{"formula": "wurtzite GaN", "sg": "P6_3mc", "case": "Ge substituting for Ga neighboring Li substituting for Ga, defect charge -1, Cs point symmetry", "xc": "DFT (r2SCAN)", "average Li–N bond length over 4 bonds to the defect Li [Å]": 2.031, "net μ_spin [μB]": 0}